[MEAM (force field)] titanium aluminide in P-6m2, hexagonal, biaxially strained by +2% in the (0001) plane: E_strain = 6.775 meV/atom, average in-plane stress (tensile positive) = 3.224 GPa